Calculated properties

Within G0W0@ωB97X-D3(BJ)//ωB97X-D3(BJ), gaseous Zr(OMe)4 (name: tetramethoxozirconium) (remark: not checked against measurements) is found to have a vertical ionization energy from occupied level 1 (counted from the HOMO, degenerate levels as one) of 9.9 eV, a vertical ionization energy from occupied level 2 (counted from the HOMO, degenerate levels as one) of 10.5 eV, a vertical ionization energy from occupied level 3 (counted from the HOMO, degenerate levels as one) of 11.2 eV, a vertical ionization energy from occupied level 4 (counted from the HOMO, degenerate levels as one) of 15.0 eV, a vertical ionization energy from occupied level 5 (counted from the HOMO, degenerate levels as one) of 15.2 eV and a vertical ionization energy from occupied level 6 (counted from the HOMO, degenerate levels as one) of 15.2 eV.
Within r²SCAN, Hf on Ti's site in TiSi (space group Pnma) (rich limits set by the pure elements or spontaneous vacancies, ignoring other compounds) (remark: not checked against measurements) is found to have a dissolution energy of Hf from bulk Hf (Ti-rich) of 0.07 eV and a dissolution energy of Hf from bulk Hf (Si-rich) of -1.54 eV.
Within r2SCAN on r2SCAN+rVV10 geometries, an F atom (in C5HCuF6O2; bonded to C; one of 6 alike) of the adsorbed product of the step Si-H* + Cu(hfac)2 → Si-Cu(hfac)* + Hhfac on Si(100)-(2×1) with the dangling bond of every dimer atom saturated by one H (coverage 0.85 × 10¹⁴ cm⁻²) (remark: the product may have lower forms) is found to have a ground-state Bader charge of F of -0.67 e, a Bader charge on F in the core-hole state, including the charge of the hole of 0.07 e, a ΔN<sub>Bader</sub> of the adsorbate (core-hole state minus ground state, overestimates charge transfer) of 0.17 and a max–min spread in initial-state F 1s chemical shifts among like atoms of 0.17 eV.
Vacancy-assisted lithium migration in nickel silicide Ni<sub>2</sub>Si (space group Pnma) (Ni-site species + V_Ni pair, cell setting b < a < c, chemical-potential range cut off by elemental precipitation or spontaneous vacancies, stability against other compounds not imposed) was studied in r²SCAN (remark: this method missed its lab check; diffusion in real samples may be far faster), where its E<sub>a</sub> for diffusion, equilibrium c<sub>v</sub>, Ni-rich equals 2.44 eV and its E<sub>a</sub> for diffusion, equilibrium c<sub>v</sub>, Si-rich equals 1.65 eV.
W on Hf's site next to Y on Hf's site in monoclinic HfO2 (space group P21/c) (charge -1, spin 1, about C1 symmetry, nucleus: W with 7 O at 1.99 to 2.19 Å, part of the defect and with the most spin) was studied in PBEsol on HSE06 geometries (remark: transition-metal guests' couplings missed their lab check; the orbital term is left out, and may be large; the isotropic part lacks core polarization), where its axial hyperfine parameter b for ¹⁸³W (with A∥ = a + 2b) equals 9.93 MHz.
the gas-phase formation of Nb(CH<sub>3</sub>CH<sub>2</sub>O)Cl<sub>4</sub> and HCl from NbCl<sub>5</sub> and CH<sub>3</sub>CH<sub>2</sub>OH by protonolysis was studied in ωB97X-D3(BJ), where its molar activation entropy from infinitely separated reactants along the singlet reaction path at 1 bar and 298 K equals -169.0 J/(mol K) and its ZPVE term in the enthalpy barrier for the singlet channel with respect to infinitely separated reactants equals -8.8 kJ mol⁻¹.
the thermal ALD cycle WOCl<sub>4</sub> / purge / B<sub>2</sub>H<sub>6</sub> / purge for W on W(110) (doses: 10 Pa for 2 s then 100 Pa for 10 s, with 5 s purges) was studied in a mean-field microkinetic model on rev-vdW-DF2 (worse than guessing on published processes) (remark: this model missed its lab check; rests on which adsorbates are assumed to crowd each other; the precursor may go on decomposing, so the real window may end far lower; the film may be impure; by-products leave only because the model's crowding weakens their binding), where its highest temperature of the ALD window, scanned from 50 to 400 °C equals 400 °C.
An O atom (bonded to 4 In; 3.67 Å from the defect) at an O vacancy (charge 0; the missing O was bonded to 1 In and 2 Zn; nearest metals Zn at 1.7 Å, In at 1.8 Å, Zn at 2.4 Å, In at 3.5 Å and In at 3.5 Å) in amorphous In-Zn-O with In:Zn = 2:1 was studied in r²SCAN (remark: not checked against measurements; a learned potential made the glass; includes a lasting rearrangement of the glass; with the core hole its sign may differ), where its ΔE<sub>B</sub>(O 1s, initial state) with respect to the pristine-film O average equals 0.24 eV and its initial-state O 1s core-level binding energy shift relative to the same atom in the defect-free structure equals 0.01 eV.
A surface O atom (bonded to 2 Al, and to Ta of the adsorbate; accepting an H bond from O; level with the adsorbate-free surface's top heavy atom) beside the adsorbed product of the step O-H* + Ta(NtBu)(NEt2)3 → O-Ta(NtBu)(NEt2)2* + HNEt2 on hydroxylated (0001) surface of α-Al<sub>2</sub>O<sub>3</sub> with a bridging OH density of 15.3 nm⁻² (coverage 0.73 × 10¹⁴ cm⁻²) was studied in r2SCAN on r2SCAN+rVV10 geometries (remark: the product may have lower forms), where its ground-state Bader charge of O equals -1.49 e and its Bader charge on O in the core-hole state, including the charge of the hole equals -0.88 e.
Within HSE06 ΔSCF on r2SCAN geometries, F on N's site next to Zn on Ga's site in wurtzite GaN (space group P63mc) (charge -1, atom: F with 2 Ga at 1.89 to 2.14 Å and 1 Zn at 2.08 Å, part of the defect) (remark: such values missed their lab check, which had only other elements) is found to have a ΔE<sub>B</sub>(F 1s) relative to F_N (q = +2) of -2.78 eV.
A N<sub>i</sub>-Y<sub>Al</sub> pair in aluminum nitride AlN (charge +3, C1 symmetry, local vibrational mode: the highest of 2, mainly a stretch of N-N) was studied in PBEsol at r2SCAN's lattice (remark: the structure may be metastable in r2SCAN), where its ω<sub>harm</sub> equals 1485 cm⁻¹.
A C atom (in C9H24N3Ti; bonded to 3 H and C; one of 3 alike) of the adsorbed product of the step O-H* + Ti(NEtMe)4 → O-Ti(NEtMe)3* + HNEtMe on hydroxylated (001) surface of anatase TiO<sub>2</sub> with 4.7 terminal OH groups per nm² (coverage 0.78 × 10¹⁴ cm⁻²) was studied in r2SCAN on r2SCAN+rVV10 geometries (remark: the real surface's full reconstruction is left out; the product may have lower forms), where its ground-state Bader charge of C equals 0.14 e, its Bader charge on C in the core-hole state, including the charge of the hole equals -1.08 e, its ΔN<sub>Bader</sub> of the adsorbate (core-hole state minus ground state, overestimates charge transfer) equals 0.08 and its max–min spread in initial-state C 1s chemical shifts among like atoms equals 0.26 eV.
Within r2SCAN ΔSCF on r2SCAN+rVV10 geometries, a Cl atom (bonded to Al, and to Zr of the surface) of intact adsorbed AlMe2Cl on bare monoclinic-phase ZrO<sub>2</sub> (-111) substrate (coverage 0.75 × 10¹⁴ cm⁻²) (remark: not checked against measurements) is found to have a Cl 2p3/2 core-level shift vs. gas-phase dimethylaluminum chloride (Cl bonded to Al) of -1.26 eV, an initial-state part of the Cl 2p3/2 shift (relative to Cl bonded to Al in gaseous AlMe2Cl) of 0.26 eV and a final-state (screening) part of the Cl 2p3/2 shift (relative to Cl bonded to Al in gaseous AlMe2Cl) of -1.52 eV.
Within LAK on r2SCAN geometries, an O atom (bonded to 3 In and 1 Ga at 2.01 to 2.27 Å) in amorphous In-Ga oxide (In:Ga = 1:5) (defect-free, quenched sample 8) (remark: such values missed their lab check; a learned potential made the glass) is found to have a ¹⁷O quadrupolar coupling constant C_Q of 2.74 MHz.
Within r2SCAN+rVV10, the etch step (*O)2SiF2 + HCl(g) + H2O(g) → (*O)SiClF2 + *OH + H2O(g) (HCl breaking the Si-O back bond, with H2O as the proton's relay; once the site has reacted with 1 HF) on OH-covered SiO<sub>2</sub> (101) surface (α-cristobalite model) with 4.9 (Si-O)3Si-OH groups per nm² (lateral cell area of 1.63 nm²) (remark: a proton is already shared or passed in the adsorbed state) is found to have a ZPE correction to the co-adsorption energy of the two molecules in the pre-reaction state of 0.16 eV.
Within CCSD(T)//ωB97X-D3(BJ), the gas-phase dissociation LaEt3 → LaEt2 + C2H5 (remark: not checked against measurements) is found to have a ΔE<sub>diss</sub>(0 K) of 2.69 eV.
an additional germanium atom in the amorphous W<sub>2</sub>C matrix (initially placed in the largest voids and relaxed, averaged over sites) was studied in RPBE on r2SCAN geometries (remark: not checked against measurements; a learned potential made the glass; an estimate, as the glass settled further at some sites), where its E<sub>sol</sub> (ref. bulk Ge) equals 1.10 eV.
The etch step (*C)2(*CH)CH + HF(g) → (*C)2CHF + *CH2 (HF breaking the C-C dimer bond) on (2×1)-reconstructed diamond(100) surface, each dimer carbon bonded to a single H (periodic slab with a lateral area of 1.01 nm²) was studied in HSE06-D3(BJ)//r2SCAN+rVV10 (remark: its k-points omit Γ, so the gap may be too wide), where its calculated thin-slab bandgap (before the etch step, surface states included) equals 4.61 eV, its vacuum-aligned HOMO level of the starting slab equals -5.11 eV, its E<sub>LUMO</sub> − E<sub>vac</sub> of the slab before reaction equals -0.50 eV, its calculated thin-slab band gap including surface states at the transition state equals 3.08 eV and its calculated HOMO–LUMO gap of the thin slab with the reaction products adsorbed, including surface states equals 4.68 eV.
the decomposition of surface-bound CHCHCCCHCHCC to surface-bound CCHCCCHCHCC and hydrogen adatom on Rh(100) was studied in rev-vdW-DF2 (remark: not checked against measurements), where its reaction energy E<sub>rxn</sub>, non-interacting separate adsorbates equals 0.10 eV.
an additional indium atom in the amorphous ZrB<sub>2</sub> matrix (initially placed in the largest voids and relaxed, averaged over sites) was studied in r²SCAN (remark: not checked against measurements; a learned potential made the glass), where its E<sub>sol</sub> (ref. bulk In) equals 1.91 eV.
Within r2SCAN+rVV10, the β-Si<sub>3</sub>N<sub>4</sub>(10-10) surface bearing 4.5 NH<sub>2</sub> and 4.5 NH per nm², with adsorbed HBr (molecular adsorption, coverage 0.76 nm⁻²) (remark: at best metastable, as a reacted form is lower in r2SCAN+rVV10) is found to have an adsorbate net charge from Bader analysis of 0.00 e and an adsorption-induced change in vacuum level, ΔE<sub>vac</sub> of -0.14 eV.
Within LDA on PBEsol geometries, Ir randomly substituted for Cu in Cu (space group Fm-3m) (N<sub>defects</sub>/N<sub>sites</sub> = 12.0/100) is found to have a density of states at the Fermi level of 0.42 states/(eV atom).
Sn<sub>Al</sub> in Al<sub>4</sub>Sb<sub>3</sub>As (space group P-43m) (ordered alloy) was studied in HSE06 + a hydrogenic model with r2SCAN's band mass (remark: spin-orbit coupling matters here, and is left out; this method missed its lab check), where its (0/+) thermodynamic transition level above the valence band edge equals 1.40 eV and its (0/+) thermodynamic transition level below the conduction band edge equals 0.02 eV.
Within PBEsol, Cl diffusion along the coherent interface of Ir(111) with Ru(0001) (matched at 1:1 surface cells, rotated by 0°, Ru strained by 0.5% and 0.5%) (remark: the same calculation in r2SCAN missed its lab check; an idealized interface) is found to have a Q along [-101] (formation + migration) of 3.96 eV and a Q along [1-21] (formation + migration) of 3.96 eV.